DFT results

Formula & Symmetry & System & Theory & Static dielectric constant \\
\hline
Na3H2At & No. 139 & +1% biaxial strain in the (001) plane & DFT (r2SCAN) & 10.6 \\
Li2YScSeS3 & No. 6 & - & DFT (r2SCAN) & 20.0 \\
Cs3H2F & No. 71 & - & DFT-PBEsol & 10.3 \\
YCd2SbO6 & R3 & - & r2SCAN+D3(BJ) & 15.1 \\